First-principles data

Gd1 Ru4 Si2 V2 (space group P4/nmm); r²SCAN; bulk elastic modulus: 194 GPa
Fe2P-type Pd2Si; r²SCAN; bulk elastic modulus: 192 GPa
Al3 Ni3 Th2 Y1 (space group Amm2), no spin; r²SCAN; bulk elastic modulus: 104 GPa
ScNbS2 (space group R-3m), no spin; r²SCAN; bulk elastic modulus: 134 GPa